gallium aluminum phosphide Ga4AlP5 (R3m, no. 160), (0001) in-plane biaxial strain of -2.25%, no out-of-plane cell relaxation
functional: DFT-LDA
reciprocal of the direction-averaged inverse hole effective mass: 0.248 m_0
strain energy Es: 15.21 meV atom⁻¹
average in-plane stress (σxx + σyy)/2 (tensile > 0): -5.608 GPa

NaLi3C2O6 (C2/m, no. 12), external pressure of 4 GPa
functional: GGA-PBE
remark: doubtful
reciprocal of the direction-averaged inverse hole effective mass: 2.675 m_0

CdZnSn2O6 (R3), -2.4% biaxial strain in the (0001) plane
functional: GGA-PBE
remark: doubtful
reciprocal of the direction-averaged inverse hole effective mass: 2.299 m_0

magnesium zirconium titanium oxide Mg2ZrTiO6 (Fm-3m, no. 225)
functional: AM05
remark: doubtful
reciprocal of the direction-averaged inverse hole effective mass: 1.494 m_0

potassium zinc oxide K2ZnO2 (Immm, no. 71)
functional: GGA-PBE
remark: doubtful
reciprocal of the direction-averaged inverse hole effective mass: 1.795 m_0

hafnium chloride HfCl4 (P2/c, no. 13)
functional: PBE+D3(BJ)
remark: doubtful
reciprocal of the direction-averaged inverse hole effective mass: 1.698 m_0

strontium lead titanium oxide SrPbTi2O6 (Fm-3m, no. 225), uniaxial strain ∥ [111]: +1.5%, transverse dimensions constant
functional: GGA-PBE
remark: doubtful
reciprocal of the direction-averaged inverse hole effective mass: 1.438 m_0

magnesium zinc oxide Mg5Zn2O7 (I4/mmm, no. 139), ε_[001] = +2.4%, uniaxial
functional: GGA-PBE
reciprocal of the direction-averaged inverse hole effective mass: 0.844 m_0
strain energy Es: 3.002 meV atom⁻¹
applied uniaxial stress (σ > 0 for tension): 4.076 GPa